## amorphous Si3N4 with 4.3 NH2 and 4.3 NH per nm², reaction N-H* + HfCp(NMe2)3 → N-Hf(C5H5)(NMe2)2* + HNMe2 (HfCp(NMe2)3 = (cyclopentadienyl)tris(dimethylamido)hafnium) at a full inhibitor layer of hexafluoroacetylacetone (enol) (bound by Hhfac + NH2* → C5HO2F6* + NH3; 1.7 per nm²), 1.16 nm² cell, gas at 10 Pa
transition-state theory on r²SCAN+rVV10 results
remark: not checked against measurements; an unconfirmed saddle; its edge-sharing tetrahedra may be unusually reactive; one patch of a glass that a learned potential made; the slab has a lower form; with estimated vibrations
Arrhenius activation energy of the reaction from the adsorbed state (250 °C): 1.76 eV
log10 of the prefactor of the reaction from the adsorbed state in s⁻¹ (250 °C): 11.0
log10 of the rate constant of the reaction from the adsorbed state in s⁻¹ (250 °C): -5.9
log10 of the reaction probability per collision (250 °C): -21.3

## amorphous SiO2 with 4.1 OH per nm², reaction [C4H10O2Si]H* + HfCl4 → [C4H10O2Si]HfCl3* + HCl at a full inhibitor layer of butyltrihydroxysilane (bound by Si(nBu)(OH)3 + H* → SiC4H11O2* + H2O; 2.8 per nm²), 1.45 nm² cell, gas at 10 Pa
transition-state theory on ωB97M-V//r²SCAN+rVV10 results
remark: not checked against measurements; one patch of a glass that a learned potential made; the slab has a lower form; with estimated vibrations
Arrhenius activation energy of the reaction from the adsorbed state (250 °C): 0.93 eV
log10 of the rate constant of the reaction from the adsorbed state in s⁻¹ (250 °C): 4.1
log10 of the reverse rate constant in s⁻¹ (250 °C): 11.5
Arrhenius activation energy of desorption of the gaseous product (250 °C): 0.28 eV
log10 of the rate constant of desorption of the gaseous product in s⁻¹ (250 °C): 12.9
log10 of the reaction probability per collision (250 °C): 0.0